First-principles data

amorphous In-Ga-Zn oxide (In:Ga:Zn = 10:1:1), O atom (bonded to 3 In and 1 Ga at 1.93 to 2.50 Å), defect-free, quenched sample 3
functional: DFT-r2SCAN
remark: such values missed their lab check; a learned potential made the glass
¹⁷O C_Q: 3.53 MHz
η_Q: 0.44

the gas-phase dissociative electron attachment e⁻ + CF3CH=CHF → CF3CHCF + H⁻, parent molecule: (E)-1,3,3,3-tetrafluoropropene
functional: B2GP-PLYP-D3(BJ)//ωB97X-D3(BJ)
remark: not checked against measurements
thermochemical threshold at 0 K: 4.29 eV

gas-phase dissociative electron attachment e⁻ + SiEtCl3 → SiCl3⁻ + C2H5
functional: CCSD(T)//ωB97X-D3(BJ)
remark: not checked against measurements
thermochemical threshold at 0 K: 0.99 eV

polar orthorhombic HfO2 containing Si on 3.12% of cation sites and uncompensated V_O on 3.12% of O sites, zero stress, one Hf31SiO62 special quasirandom structure (SQS)
functional: DFT-r2SCAN
remark: not checked against measurements
mean static relative permittivity at constant strain: 22.3
average high-frequency dielectric constant ε_∞: 5.03
static dielectric constant along the long a axis at fixed strain: 19.7
ε_b at fixed strain (static): 24.6
static dielectric tensor component ε_33 at fixed strain, with 3 along the polar axis c: 22.5

zinc-blende AlAs in F-43m, substitutional vanadium on the Al site
functional: DFT-HSE06
remark: this method missed its lab check on levels
ZPL for capture of a valence-band hole (initial charge state -1): 1.66 eV
relaxation energy E_rel (hole capture, initial charge -1): 0.21 eV
average phonon energy for hole capture in charge state -1: 36 meV
Huang–Rhys factor S (lower bound, hole capture, q = -1): 5.9
crossing-point barrier for nonradiative multiphonon hole capture by the center in charge state -1: 2.49 eV
PL peak position for radiative hole capture by the -1 charge state: 1.45 eV

amorphous In-Ga oxide (In:Ga = 1:1), O atom (bonded to 3 In; 1.54 Å from the defect) at interstitial H (charge -1; as a hydroxyl; nearest metals Ga at 2.3 Å, In at 2.5 Å, In at 2.7 Å, In at 2.7 Å and In at 2.9 Å)
functional: DFT-r2SCAN
remark: such values missed their lab check; a learned potential made the glass; metals trap two of the electrons, and in HSE06 such forms are almost never as stable as charge +1
¹⁷O C_Q: 3.72 MHz
η_Q: 0.66

gaseous YCl2Br⁻, doublet, anion of: bromodichloroyttrium
functional: ωB97X-D3(BJ)
Y–Cl interatomic distance (central atom to ligand): 2.506 angstrom
Y–Br distance: 2.663 angstrom
θ_Br-Y-Cl: 116 °
Cl-Y-Cl bond angle: 115 °

H-covered Si(100)-(2×1) at 1 ML (one H per dimer atom), reaction Si-H* + Hf(NEtMe)4 → Si-Hf(NEtMe)3* + HNEtMe (ligand exchange on a hydrogen-ended surface), slab model with a 1.18 nm² lateral cell
functional: RPBE//r²SCAN+rVV10
remark: not checked against measurements; a lower path may exist
overall energy barrier including desorption (largest rise from any state to a later one): 1.62 eV

gaseous Hhfac, 10 Pa in 100 Pa of N2, Hhfac: hexafluoroacetylacetone (enol), hfac: hexafluoroacetylacetonate
functional: unimolecular rate theory on PBE0-D3(BJ)
remark: the same calculation in ωB97M-V missed its lab check on main-group rates; faster routes may be missing
log10(k_max / s⁻¹) for total one-step unimolecular decomposition at 100 °C, with k_max an upper bound: -29.1
log10(k_max / s⁻¹) for total one-step unimolecular decomposition at 200 °C, with k_max an upper bound: -18.5
log10(k_max / s⁻¹) for total one-step unimolecular decomposition at 300 °C, with k_max an upper bound: -11.6
log10(k_max / s⁻¹) for total one-step unimolecular decomposition at 400 °C, with k_max an upper bound: -6.7
minimum possible temperature for the overall single-step unimolecular decomposition rate to reach 0.01 s⁻¹: 535 °C

anatase TiO2 in I41/amd, substitutional Au on the Ti site
functional: DFT-r2SCAN
remark: this charge state isn't settled
Bader charge of the Au atom in charge state +3: 1.72 e

monoclinic HfO2, Rh in an interstitial position, net spin moment: 0 μB for charge +1, 1 μB for charge 0
functional: HISS
remark: one charge is never the lowest (negative U); this method missed its lab check
(+/0) level relative to the valence band maximum: 5.23 eV
(+/0) level's depth below the conduction band minimum: 1.35 eV

diamond-cubic Ge in Fd-3m, Ni on Ge's site, net spin 2 μB at charge 0 and 1 μB at charge -1
functional: DD-r²SCAN
remark: the spin is unsure; such values missed their lab check
photon energy of vertical emission on electron capture at charge 0, if radiative: 0.43 eV
vertical optical transition energy for hole ionization at q = 0: 0.27 eV

isolated Cl⁰–Re⁰ atom pair, lowest-energy state found, with respect to the isolated atoms
functional: scalar-relativistic r²SCAN
remark: not checked against measurements; lacks spin-orbit coupling, which matters here
potential energy of interaction with the atoms 1.6 Å apart: 5.370 eV
potential energy of interaction with the atoms 1.8 Å apart: -0.761 eV
potential energy of interaction with the atoms 2 Å apart: -2.944 eV

gaseous Rh(NH2), name: amidorhodium
functional: ωB97M-V//ωB97X-D3(BJ)
remark: spin-contaminated
Rh 5s character of the added electron's orbital in the geometry-optimised anion: 64 %
Rh 4d character of the added electron's orbital in the geometry-optimised anion: 28 %
rms radius of the anion orbital holding the extra electron after geometry relaxation: 2.2 angstrom

a single Cu adatom at an A step (with a square microfacet), with Si in every second site of its edge, of Cu(111)
functional: DFT-PBEsol
remark: the added element's arrangement is assumed
ΔE(terrace → step foot): -0.765 eV

gas-phase ion-pair formation e⁻ + ZrCl3(OMe) → ZrCl2(OMe)⁺ + Cl⁻ + e⁻
functional: CCSD(T)//ωB97X-D3(BJ)
remark: not checked against measurements
thermochemical threshold at 0 K: 8.63 eV

corundum-type Ga2O3, substitutional Sb on the Ga site, q = +2, without phonon-carrier scattering, orientational average
functional: PBEsol (partly with r²SCAN force constants) + T-matrix and Boltzmann transport
remark: the same calculation in r2SCAN missed its lab check on dopants that give free carriers; the defect's scattering is probably a little low
lattice contribution to the thermal conductivity at 300 K with 1 × 10¹⁷ defects per cm³: 15.3 W m-1 K-1
lattice component of the thermal conductivity at 300 K with 1 × 10¹⁸ defects per cm³: 15.2 W m-1 K-1
κ_L at 300 K with 1 × 10¹⁹ defects/cm³: 15.1 W m-1 K-1
lattice thermal conductivity κ_L (300 K, 1e20 defects/cm³): 14.3 W m-1 K-1
phonon thermal conductivity at 300 K and a defect density of 1 × 10²¹ cm⁻³: 10.4 W m-1 K-1

gas-phase reaction SnH3(NCO) → SnH3 + NCO
functional: PBE0-D3(BJ)
r(Sn-N), leaving ligand, reactant geometry: 2.025 angstrom
total Wiberg-Mayer bond order to the leaving ligand: 0.72
compliance-based force constant of the bond that breaks: 255 N/m
total Bader charge of the departing ligand in the reactant complex: -0.68 e
electronic dissociation energy with fragments kept at their geometries in the reactant: 390 kJ/mol

hexagonal GaN, substitutional F on the N site adjacent to F in an interstitial position, charge +1, atom: F with 2 Ga at 1.85 to 1.91 Å and 1 F at 2.13 Å, part of the defect
functional: PBEsol ΔSCF on r²SCAN geometries
remark: such values missed their lab check, which had only other elements
F 1s core-level binding energy shift relative to substitutional F on the N site in charge state +2: -1.35 eV

fluorite CaF2, substitutional B on the F site
functional: DFT-r2SCAN
remark: the spin is unsure
number of unpaired electrons (q = +2): 0.0
number of unpaired electrons (q = +1): 1
number of unpaired electrons (q = 0): 2
number of unpaired electrons (q = -1): 3
number of unpaired electrons (q = -2): 2
number of unpaired electrons (q = -4): 0.0

InGaZnO4 in P2/m, substitutional Ag on the Ga site, Ga and Zn ordered in rows, charge +1, spin 1/2, about Cs symmetry, nucleus: Ag with 5 O at 1.97 to 2.25 Å, part of the defect, 2.25 Å from the atom with the most spin
functional: DD-PBE0 on HSE06 geometries
integrated spin magnetization in the atom's Voronoi volume: 0.132 electrons

gaseous MoO2(CH3N(CH3)NH)Br
functional: ωB97X-D3(BJ)
permanent electric dipole moment (μ): 7.05 D

gas-phase reaction Te(OtBu)2 → Te(OH)(OtBu) + Me2C=CH2
functional: ωB97M-V//PBE0-D3(BJ)
remark: not checked against measurements
one-step enthalpic barrier at 298 K: 224.9 kJ/mol
Gibbs free energy of activation at 298 K and 1 bar (one step): 219 kJ/mol
Gibbs free energy of activation at 500 K and 1 bar (one step): 215 kJ/mol
Gibbs free energy of activation at 700 K and 1 bar (one step): 212 kJ/mol

CSL Σ3 asymmetric tilt grain boundary (11 11 -1)/(115), common axis [1-10], in fcc aluminum
functional: DFT-r2SCAN
distance from the center of the largest interstitial hole to the nearest nucleus: 2.13 angstrom

wurtzite AlN with 4.17% Er on the cation sublattice, σ = 0, Al46Er2N48 SQS (one configuration), lowest path found for P reversal of 48 f.u., no constraint on the path
functional: r²SCAN+rVV10
remark: not checked against measurements
energy barrier for polarization reversal: 84.5 meV per formula unit

dissociation of adsorbed Ru(cyclo[CCHCHCHCH]) into Ru* and cyclo[CCHCHCHCH]* on Ru(10-11)
functional: RPBE//rev-vdW-DF2
forward barrier E_a,fwd, referenced to the adsorbed reactant: 0.68 eV

surface reaction AlBr2* → AlBr* + Br* on the Al-terminated γ-TiAl(110) surface
functional: harmonic transition-state theory on RPBE//rev-vdW-DF2
log₁₀ of the forward rate constant k_f (s⁻¹) at 200 °C: 9.4
log₁₀ of the forward rate constant k_f (s⁻¹) at 300 °C: 10.0
log₁₀ of the forward rate constant k_f (s⁻¹) at 400 °C: 10.4
lg(k_rev/s⁻¹) at 300 °C, site-normalised, unit coverages: 11.3

wurtzite AlN with 16.7% Mg and 16.7% Zr on the cation sublattice, film orientation (0001), -1% biaxial strain, single quasi-random Al32Mg8Zr8N48 supercell, mono-domain
functional: DFT-r2SCAN
remark: not checked against measurements
e33: 2.00 C/m²
e31: -0.70 C/m²
e15: -0.37 C/m²
piezoelectric stress constant e31,f of a clamped thin film: -1.63 C/m²

wurtzite AlN with Zn on 12.5% of the cation sites and compensating vacancies on 4.17% of the N sites, stress-free, one quasi-random Al42Zn6N46 cell, uniform polarization reversal through the layered hexagonal structure
functional: DFT (LDA)
remark: the same calculation in r2SCAN+rVV10 missed its lab check; real films switch at far lower fields
forward intrinsic coercive field (maximum-slope estimate from the switching path): 26.9 MV/cm
backward-switching intrinsic E_c, from the steepest gradient of the energy–polarization path: 25.5 MV/cm

the reaction CH3CH2CH2* → CH3CHCH2* + H* on Ni/Si-terminated NiSi(010) (axes b < a < c)
functional: r²SCAN+rVV10//rev-vdW-DF2
remark: the same calculation in rev-vdW-DF2 missed its lab check
forward barrier E_a,fwd, referenced to the adsorbed reactant: 1.27 eV

clean (110) facet of W, tetrakis(tert-butoxo)hafnium adsorbed on a full inhibitor layer of trimethoxy(propyl)silane (bound by Si(nPr)(OMe)3 → SiC5H13O2* + CH2O* + ½ H2; 2.0 per nm²), less one molecule per cell,, 1.48 nm² of surface per supercell
functional: r²SCAN+rVV10
remark: the reference layer relaxed to a lower form
shortest distance from the molecule's H to the surface's W: 2.46 angstrom
vertical distance of the precursor's Hf above the undisturbed layer's highest heavy atom: 1.5 angstrom
Bader charge of the adsorbate: -0.06 e

a-Ga-Zn-O (cation ratio Ga:Zn = 5:1), O atom (bonded to 3 Ga and 1 Zn; 2.14 Å from the defect) at an O vacancy holding two H (charge 0; as two H on metals; the missing O was bonded to 3 Ga; nearest metals Ga at 1.6 Å, Ga at 2.0 Å, Ga at 2.1 Å, Ga at 3.5 Å and Ga at 3.5 Å)
functional: DFT-r2SCAN
remark: not checked against measurements; a learned potential made the glass; with the core hole its sign may differ
O 1s binding energy shift without final-state effects, relative to the O average in the defect-free film: 0.23 eV
O 1s binding energy shift without final-state effects, relative to the same atom in the absence of the defect: 0.34 eV